{"formula": "ZrVC2", "sg": "P63/mmc", "xc": "PBEsol", "remark": "without LO-TO splitting", "highest phonon wavenumber at q = 0 (without LO–TO splitting) [1/cm]": 632}
{"formula": "MnAlSn", "sg": "I4mm", "xc": "HSE06", "wavenumber of the lowest-lying optical phonon at the Brillouin zone centre (negative if imaginary) [1/cm]": 168.7}
{"formula": "PbSnSeS", "sg": "Pmm2", "case": "+1% biaxial strain in the (100) plane", "xc": "SevenNet-l3i5 (machine-learned potential)", "remark": "without LO-TO splitting", "highest phonon wavenumber at q = 0 (without LO–TO splitting) [1/cm]": 200}
{"formula": "CsF2", "sg": "I4/mmm", "xc": "HSE06", "remark": "without LO-TO splitting", "highest phonon wavenumber at q = 0 (without LO–TO splitting) [1/cm]": 306}
{"formula": "Rb2TeBr4I2", "sg": "I4/m, no. 87", "xc": "PBEsol", "volume per atom [Å³/atom]": 37.1}
{"formula": "PtTiTe3S", "sg": "P3m1", "xc": "HSE06+D3(BJ)", "net magnetic moment μ [μB per atom]": 0.04}
{"formula": "Cd2MgSTe2", "sg": "P3m1, no. 156", "xc": "r2SCAN", "E_f [eV atom⁻¹]": -0.78}
{"formula": "TiSiC2", "sg": "P6_3mc, no. 186", "case": "-4.5% equibiaxial strain in (10-10), other strain components zero", "xc": "HSE06", "calculated band gap [eV]": 1.56}